Calculated properties

PBEsol on rescaled r2SCAN geometries run on Cu (space group Fm3̄m), (100) cleavage through a layer of interstitial F, 3.92 F per nm² or 1 per 4 primitive cells of the plane, neutral cell, cut between atomic planes 1.79 Å apart (remark: not checked against measurements) finished: rigid ΔW_sep per F atom (doped minus pure crystal) = -2.57 eV, σ_max of the rigid traction–separation curve (estimated at the r²SCAN peak position) = 15.1 GPa, peak traction change Δσ_max/σ_max,0 relative to the pure crystal (estimated at the r²SCAN peak opening) = -39.6 %